Computed values

We ran PET-MAD (a learned potential) on a Σ17(410) Cu GB (variant 2) with one Cu vacancy at the site of large atomic volume and found that its segregation energy per defect is -1.61 eV, its grain-boundary energy γ<sub>GB</sub> is 0.958 J/m² and its excess volume V<sub>ex</sub> is 0.256 Å.
We ran PET-MAD (a learned potential) on a Σ9(221) grain boundary in Cu with C in hole 1 and C in hole 3 and C for its roomy atom and its tight atom taken out and found that its segregation energy per defect is -0.725 eV, its grain-boundary energy γ<sub>GB</sub> is -0.557 J/m² and its excess volume V<sub>ex</sub> is 1.57 Å.
When the C-doped Mo Σ17(410) grain boundary (structure II, small-volume substitutional site) is calculated with PET-MAD (a learned potential), the segregation energy per defect is -2.58 eV, the grain-boundary energy γ<sub>GB</sub> is 1.06 J/m² and the excess volume V<sub>ex</sub> is 0.261 Å.
When Cu Σ11(113) with O_i at GB site 1 is calculated with PET-MAD (a learned potential), the segregation energy per defect is -0.484 eV, the grain-boundary energy γ<sub>GB</sub> is -0.389 J/m² and the excess volume V<sub>ex</sub> is 0.656 Å.
We ran LDA (Quantum ESPRESSO, on a learned potential's structure) on a (21-30) grain boundary in Ru with interstitial C at site 1 and found that its segregation energy per defect is -1.66 eV and its grain-boundary energy γ<sub>GB</sub> is 1.21 J/m².
We ran PET-MAD (a learned potential) on Mo Σ11(332) GB + S_Mo at the loose site and found that its segregation energy per defect is -1.66 eV and its excess volume V<sub>ex</sub> is 0.680 Å.
We ran PET-MAD (a learned potential) on a (11-22) grain boundary in Ru with its roomy atom taken out and its tight atom taken out and found that its segregation energy per defect is -1.39 eV, its grain-boundary energy γ<sub>GB</sub> is 1.70 J/m² and its excess volume V<sub>ex</sub> is 0.346 Å.
We ran r²SCAN (our DFT code, relaxing) on a Σ9(221) grain boundary in Cu with S for its roomy atom, in a 2-fold cell and found that its segregation energy per defect is -0.627 eV and its excess volume V<sub>ex</sub> is 0.617 Å.